Computed values

r2SCAN+rVV10 gives KPb4LaSe6 [#141] a bulk modulus of 46 GPa.

r2SCAN meta-GGA predicts that Hf3TaV3C3Cl8 [#156] has a volume of 18.5 Å³ per atom.

GW (G₀W₀@r2SCAN) gives Li3Ti4Pd2Pt2In3Sn [Cm] (start: r²SCAN) a calculated band gap of 0.82 eV.

HSE06 hybrid DFT predicts that Sc5Pt2Au3Sn3Sb2 [Imm2] has a calculated band gap of 0.51 eV.

r2SCAN+rVV10 gives AgAl3Sb2Te2 [#26] a net magnetic moment of 0.00 μB per atom.

r2SCAN+rVV10 gives NaPtSeS [#12] a net magnetic moment of 0.00 μB per atom.

r2SCAN, from the optical spectrum gives Ca2Pd4Sn3 [#64] a plasma energy of the free electrons of 4.05 eV.

r2SCAN+rVV10 gives Y2Ge2O7 [P43212] a shear modulus of 61 GPa and a Young's modulus of 160 GPa.